Calculated properties

According to r2SCAN, Au4 Sc1 Ti1 (P4/mmm, #123) has a formation enthalpy of -0.68 eV atom⁻¹.
At the PBEsol level, RhO2 (I4/m) shows a calculated density of 5.84 g/cm3, an energy above the lowest-energy combination of other phases of 93 meV per atom and a density of states at the Fermi level of 0.61 per eV per atom. As measured, RhO2 (P42/mnm) has a density of 7.2 g/cm³.
At the r2SCAN+U level, O4 Ta1 Ti1 (P-421m, #113) (temperature: 300) shows a four-phonon contribution to the total scattering rate of heat-carrying phonons at room temperature (BTE, r2SCAN+U) of 7.5 % and a mean free path at which the normalized cumulative κ_ph reaches 0.5 at room temperature in r²SCAN+U BTE calculations of 38.6 nm.
According to r2SCAN, Rb3 Sb10 Sn6 Tl1 Zn7 (R3c, #161) (temperature: 300) has a maximum directional lattice thermal conductivity at room temperature from the Boltzmann transport equation with r2SCAN of 0.42 W/m-K, an isotopically pure average lattice thermal conductivity at room temperature (r2SCAN, BTE) of 0.42 W/m-K, a 4-phonon to total scattering rate ratio for heat-carrying modes (phonon BTE, r2SCAN, 300 K) of 19.0 %, a phonon mean free path at 50% cumulative lattice thermal conductivity at room temperature (BTE, r2SCAN) of 6.6 nm, a κ_ph,a (300 K, r2SCAN BTE) of 0.42 W/m-K and a lattice contribution to the thermal conductivity along b at room temperature (Boltzmann transport, r2SCAN meta-GGA) of 0.42 W/m-K.
According to r2SCAN+U, Co1 K1 Mn2 O6 (C2/m, #12) has a formation enthalpy of -1.76 eV atom⁻¹.
At the r2SCAN level, Pd2P2O7 (C2/c) shows a cell volume per atom of 12.7 A^3/atom.
At the r2SCAN+rVV10 level, Er2 Hf1 S5 (Pnma, #62) shows a calculated density of 7.14 g/cm3 and an energy above the lowest-energy combination of other phases of -3 meV per atom.
At the r2SCAN level, C3 Sc1 Zr2 (C2/m, #12) shows a shear modulus of elasticity of 136 GPa and an elastic modulus (E) of 335 GPa.
According to r2SCAN, YbZrSb (P4/nmm) has a formation enthalpy of -0.92 eV atom⁻¹.
At the TASK level, Al2 Ge1 O5 (C2/c, #15) shows a calculated direct–fundamental bandgap difference (TASK) of 0.03 eV.
According to r2SCAN with the coupling to phonons, C1 Ca1 N2 Nb2 (P-3m1, #164) has a γ (r2SCAN, with SOC correction if any) of 4.76 mJ/(mol K²).
At the ensemble Monte Carlo (on r2SCAN's valleys corrected by HSE06) level, Li2 Mg1 Se2 (P3m1, #156) (bands: hse06, direction: fastest, kelvin: 300, field: 100, length: 50) (remark: with the atoms held under strain) shows a transient electron drift velocity averaged over the initial 50 nm at 100 kV/cm of 1.18 10⁷ cm/s and a μ_e along the field (Monte Carlo) of 180 cm²/Vs.
At the r2SCAN level, the (10-10) surface plane of Cu1 Ta2 Zn3 (P63/mmc, #194) shows a workfunction of 4.50 eV.
According to the Boltzmann equation for a metal (r2SCAN, scaled by Ziman's formula, with PBEsol's spin-orbit correction), La2AsTe (R-3m) (spin-orbit: if heavy) has a ρ_ph(77 K) from Ziman's formula (r2SCAN, with any SOC correction) of 5.35 μΩ·cm.
According to r2SCAN, Cu5Te4 (Pmm2) has a net transport spin polarization along the majority-spin direction of 0.00 %, a minimum plasma frequency over all directions of 2.49 eV, a maximum plasma frequency over all directions of 4.61 eV, a bulk resistivity times mean free path, ρ_0λ of 18.0 10⁻¹⁶ Ω m², a ρλ figure of merit along the optimum axis of 13.0 10⁻¹⁶ Ω m² and a resistivity × electron MFP, worst axis of 42.1 10⁻¹⁶ Ω m².
At the r2SCAN+U level, Cu4 K1 O4 Tl3 (C2, #5) shows a formation enthalpy of -0.76 eV atom⁻¹.
At the r2SCAN level, O6 Sr1 V2 (Pnma, #62) shows a formation enthalpy of -2.82 eV atom⁻¹.
According to r2SCAN, Au5 K3 Pd1 (P-3m1, #164) has a calculated density of 10.12 g/cm3, an energy above the lowest-energy combination of other phases of -3 meV per atom, an E_coh of 2.98 eV atom⁻¹ and a density of states at the Fermi level of 0.23 per eV per atom.
At the HSE06 with spin-orbit coupling where it matters, averaged at 300 K, over all directions level, ZrNH (F-43m) shows an average effective mass of holes with the HSE06 hybrid functional of 0.88 m_0.
According to r2SCAN, Ag2 O4 Si1 Zn1 (P21, #4) has a magnetization M of 0.00 μ_B/atom.
According to PBEsol, ScHf3Be4Ge4 (P-6m2) has a cell volume per atom of 14.6 A^3/atom.
According to r2SCAN+rVV10, S1 Sn1 (C2, #5) has a calculated density of 5.03 g/cm3 and an E_coh of 3.78 eV atom⁻¹. When S1 Sn1 (Pnma) is measured, the cohesive energy is 682 kJ/mol (heats of formation). When S1 Sn1 (orthorhombic, Pnma) is measured, the density is 5.08 g/cm³.
According to perturbation theory (r2SCAN), CdZnSb2 (Pca21) (temperature: 600, bands: hse06, carriers: electrons, doping: 19) has an electronic dielectric constant supplied to AMSET of 21.5.
According to r2SCAN+rVV10, ordered WBSe2.75S0.25 (P-3m1, #164) has a cell volume per atom of 18.7 A^3/atom.
At the r2SCAN+rVV10 level, zinc-blende InP (F-43m, #216) shows a calculated density of 4.75 g/cm3, an energy above the lowest-energy combination of other phases of -251 meV per atom and an E_coh of 3.45 eV atom⁻¹. In experiments on it, the density is 4787 kg/m³ (cubic -43m) and the cohesive energy is 3.36 eV per atom (atomisation enthalpy).
According to r2SCAN, Ag6 As1 Ge6 Sb5 Se18 (P1, #1) has a magnetization M of 0.00 μ_B/atom.
According to r2SCAN, Ta5CuGe2 (I4/mcm) has a shear modulus of elasticity of 109 GPa and an elastic modulus (E) of 278 GPa.
At the r2SCAN+U level, Cu3 Hf2 Li1 O6 (C2/m, #12) shows a calculated density of 7.01 g/cm3 and an energy above the lowest-energy combination of other phases of 46 meV per atom.
At the r2SCAN level, Os4 Re1 Zr5 (P4/m, #83) shows a cell volume per atom of 17.6 A^3/atom.
According to r2SCAN+rVV10, LaOSe (P-3m1) has a formation enthalpy of -2.65 eV atom⁻¹.
According to r2SCAN, the (110) surface of Pd4CdSi3 (Pmn21) has a workfunction of 4.68 eV.
According to r2SCAN+rVV10, Be1 Li1 Sb1 (R3m, #160) has a calculated energy band gap of 1.25 eV.